DFT results

compound  space group  method  elastic constant C33 [GPa]  elastic constant C44 [GPa]  Poisson's ratio (Hill average)  longitudinal speed of sound in a polycrystal [km/s]  transverse speed of sound in a polycrystal [km/s]  elastic Debye temperature [K]
VZn2Ga  P4/mmm  PBEsol  235.4  94.15  0.241  5.700  3.328  461.7